Simulation summary

At the transition-state theory on HSE06-D3(BJ)//r2SCAN+rVV10 level, the reaction AsH3(g) → AsH2* + H* (dissociative adsorption; AsH2 goes to the Si atom and H to the Sb atom) at the two atoms of one dimer (bare Si and bare Sb) on clean Si(001)-2×1 (2.36 nm² cell) (remark: r2SCAN+rVV10 missed its lab check on barriers; a barrierless path may exist; a lower path may exist; its electronic state is in doubt; the adsorbed state is at another site) shows a log10 of the surface reaction rate constant in s⁻¹, starting from the adsorbed state, at 400 °C of 3.8, a log10 of the surface reaction rate constant in s⁻¹, starting from the adsorbed state, at 600 °C of 6.0, a log10 of the surface reaction rate constant in s⁻¹, starting from the adsorbed state, at 800 °C of 7.4 and a log10 of the surface reaction rate constant in s⁻¹, starting from the adsorbed state, at 1000 °C of 8.3.
According to PBEsol (partly with r2SCAN force constants) + T-matrix and Boltzmann transport, the Ge(C) defect in 4H-SiC (#186) (polytype: 4H, site: C (hexagonal), charge: +1, unpaired electrons: 1, defect conc.: 1E20/cm³, free-carrier scattering: not included) (remark: the same calculation in r2SCAN missed its lab check on dopants that give free carriers; the defect's scattering is probably a little low; leaves out scattering by the defect's spin or reorientation; rough, as its electronic state depends on the k-points; sensitive to a small gap between the defect's levels) has an average inverse phonon lifetime due to defects at 2 THz of 1.4 ns⁻¹, an average inverse phonon lifetime due to defects at 3 THz of 12 ns⁻¹, an average inverse phonon lifetime due to defects at 4 THz of 160 ns⁻¹, an average inverse phonon lifetime due to defects at 6 THz of 150 ns⁻¹, an average inverse phonon lifetime due to defects at 8 THz of 160 ns⁻¹ and an average inverse phonon lifetime due to defects at 12 THz of 120 ns⁻¹.
At the optB88-vdW//r2SCAN+rVV10 level, the reaction C6H5S* + H* → PhSH at a full inhibitor layer of benzenethiol (bound by PhSH + OH* → C6H5S* + H2O; 4.2 per nm²) on a-HfO2 with a surface OH coverage of 6.7 per nm² (surface cell area 1.19 nm²) (remark: r2SCAN+rVV10 missed its lab check on layers' densities and losses; one patch of a glass that a learned potential made) shows an energy barrier of 0.50 eV, a reaction energy before product desorption of 0.13 eV, an E_rxn, separated final state of 1.48 eV and a desorption energy E_des of the gas-phase product of 1.35 eV.
According to scalar-relativistic r2SCAN, an isolated Li⁰–K⁰ atom pair (state: lowest found, ratio: interaction energy / unscreened nuclear repulsion energy) (remark: not checked against measurements) has a V(r)/[Z₁Z₂e²/(4πε₀r)] at a separation of 0.25 Å of 0.290, a V(r)/[Z₁Z₂e²/(4πε₀r)] at a separation of 0.3 Å of 0.240, a V(r)/[Z₁Z₂e²/(4πε₀r)] at a separation of 0.35 Å of 0.197, a V(r)/[Z₁Z₂e²/(4πε₀r)] at a separation of 0.4 Å of 0.163, a V(r)/[Z₁Z₂e²/(4πε₀r)] at a separation of 0.45 Å of 0.136 and a V(r)/[Z₁Z₂e²/(4πε₀r)] at a separation of 0.5 Å of 0.115.